LDA predicts that the cesium tin selenide Cs2SnSe3 (space group C2/m) has a hole mass (harmonic mean over directions) of 1.222 m_e.
SCAN predicts that WMo2S4Se2 (space group P3m1) (+2.25% uniaxial strain along [1-100]) has a hole mass (harmonic mean over directions) of 0.852 m_e.
r²SCAN gives Ba2ScTaO6 (space group P4/mmm) (-2.4% biaxial strain in the (001) plane) (remark: doubtful) a hole mass (harmonic mean over directions) of 1.611 m_e.
r²SCAN gives RbKS3 (space group Cmc21) a hole mass (harmonic mean over directions) of 3.050 m_e.
SCAN predicts that KNCO (space group R3m) (remark: doubtful) has a hole mass (harmonic mean over directions) of 2.662 m_e.
GLLB-SC gives the hafnium zirconium oxide HfZr3O8 (space group P-4m2) (remark: doubtful) a hole mass (harmonic mean over directions) of 1.607 m_e.
rev-vdW-DF2 predicts that Ga4Se3S (space group P3m1) (+2.4% shear strain between [11-20] and [0001]) has a hole mass (harmonic mean over directions) of 0.239 m_e, an energy relative to the unstrained cell of 0.383 meV/atom and a shear stress of 0.222 GPa.
r²SCAN predicts that Ge2HfTiO6 (space group I4mm) has a hole mass (harmonic mean over directions) of 0.673 m_e.